Q: What does ωB97X-D3(BJ) give for the vapor-phase ligand metathesis of IrCl(CO)₃ with SiH₂Cl₂ giving IrH(CO)₃ and SiHCl₃?
A: The Ir–H internuclear separation for the new bond in the first-listed product is 1.65 Å, the MBO of the newly formed Ir–H bond in product 1 is 0.78, the net atomic charge of Ir in the first product by Hirshfeld partitioning is -0.10 e, the Si-Cl bond length in the second product (bond formed by the reaction) is 2.03 Å, the Mayer bond order between the newly bonded Si and Cl atoms in the second product is 1.22 and the Hirshfeld charge on Si in the second product is 0.35 e.